Formula & Space group & System & Functional & Young's modulus (at small strain) [GPa] \\
\hline
molybdenum silicide (Mo5Si3) & #140 & W5Si3-type phase, stretched in the [100] direction under uniaxial stress conditions & DFT (r2SCAN) & 364 \\
Mo2C & Pbcn & ζ-Fe2N-type structure, axes a < c < b, in tension along [001], other stresses relaxed & DFT (r2SCAN) & 389 \\
intermetallic Al3Sc & #221 & L1₂ structure, uniaxial-stress compression along [110] & DFT (r2SCAN) & 198 \\